DFT results

## ordered WSe₀.₅Te₁.₅, Va_W⁰ defect (next to 2 Se, 4 Te and 2 W) in a sheet, 36-site supercell
DFT (PBEsol) results
DOS within ~0.4 eV of EF: 0.260 states/eV per atom

## BaCaCuBiO5 (P4mm), N substituting for O (4-fold site), 1 in 20
HSE06 hybrid DFT results
DOS within ~0.4 eV of EF: 0.064 states/eV per atom
spin polarisation of the electronic states near the Fermi level: -8.11 %

## Ca3LaY3Te8 (R-3m), Sc substituting for Y, 1 in 6
HSEsol results
DOS within ~0.4 eV of EF: 0.287 states/eV per atom

## Ti6NO2 (P-31m), neutral B interstitial, 27-atom cell
AM05 results
DOS within ~0.4 eV of EF: 0.565 states/eV per atom

## In3As2Sb (P-3m1), neutral Sb interstitial, 24-atom cell
HSE06 hybrid DFT results
DOS within ~0.4 eV of EF: 0.255 states/eV per atom

## V2GaC (P63/mmc), Hf substituting for Ga, 1 in 8
r2SCAN meta-GGA results
DOS within ~0.4 eV of EF: 0.573 states/eV per atom

## CsCl-type AgLa (Pm-3m), In_Ag defect, sublattice concentration 1/16
SG4 results
DOS within ~0.4 eV of EF: 1.068 states/eV per atom

## NiTeO (P4/nmm)
HISS results
remark: doubtful: it relaxed to a cell whose proportions differ from the given one's by over 8%
DOS within ~0.4 eV of EF: 0.079 states/eV per atom

## NiIr₇ (Fm-3m)
HSE06 hybrid DFT results
DOS within ~0.4 eV of EF: 0.579 states/eV per atom
spin polarisation of the electronic states near the Fermi level: -19.85 %
maximum site-projected spin moment: 1.308 μ_B

## Co₂Mn (Fd-3m), Fe_Mn defect, sublattice concentration 1/8
HSE06 hybrid DFT results
DOS within ~0.4 eV of EF: 0.350 states/eV per atom
spin polarisation of the electronic states near the Fermi level: -34.69 %
net spin magnetisation per cell: 62.99 μ_B
maximum site-projected spin moment: 4.138 μ_B

## AuCuO₂ (I4₁22), Pb_Au defect, sublattice concentration 1/8
r2SCAN meta-GGA results
DOS within ~0.4 eV of EF: 0.437 states/eV per atom

## W₃TaN₄ (Pmm2), Sn_W defect (site 2 of 3), sublattice concentration 1/12
r2SCAN meta-GGA results
DOS within ~0.4 eV of EF: 0.334 states/eV per atom

## TaV3Fe4P4 (Pm)
rSCAN results
DOS within ~0.4 eV of EF: 0.603 states/eV per atom

## Y5Zr3N8 (R-3m)
mBEEF results
DOS within ~0.4 eV of EF: 0.208 states/eV per atom

## Al₆Ag₃TaTi₂ (I4mm), Ta_Ag⁰ defect (next to 6 Ag, 2 Al and 4 Ti), 48-site supercell
HSE06 hybrid DFT results
DOS within ~0.4 eV of EF: 0.473 states/eV per atom

## Pd3In7 (Im-3m), Na substituting for In (7-fold site), 1 in 28
SOGGA results
remark: doubtful
DOS within ~0.4 eV of EF: 0.275 states/eV per atom

## AlYSi (P31m)
r2SCAN meta-GGA results
DOS within ~0.4 eV of EF: 0.378 states/eV per atom

## Ni₆CoGe₄ (P3m1), Geᵢ⁰ defect, 33-site supercell
DFT-LDA results
remark: doubtful: the average over energy may be far from the value at the Fermi level itself, and can even change the other way
DOS within ~0.4 eV of EF: 0.542 states/eV per atom

## MgLa2Al (P4/mmm), Zn substituting for Al, 1 in 8
HSE06 hybrid DFT results
DOS within ~0.4 eV of EF: 0.641 states/eV per atom

## Pt2NiCu9 (P-3m1)
HSE06 hybrid DFT results
DOS within ~0.4 eV of EF: 0.289 states/eV per atom

## SrY2Al9 (R-3m), neutral Al vacancy (site 1 of 3), 48-atom cell
HSEsol results
DOS within ~0.4 eV of EF: 0.371 states/eV per atom

## GaB₃N₂P₂ (Cm), In_Ga defect (3-fold site), sublattice concentration 1/4
r2SCAN+D3(BJ) results
DOS within ~0.4 eV of EF: 0.098 states/eV per atom

## Ga₂In₉Mg (P4/mmm), Zn_Ga defect, sublattice concentration 1/4
HSE06 hybrid DFT results
DOS within ~0.4 eV of EF: 0.372 states/eV per atom

## Al₁₀NiMo (R-3), Li_Ni defect, sublattice concentration 1/4
BEEF-vdW results
DOS within ~0.4 eV of EF: 0.478 states/eV per atom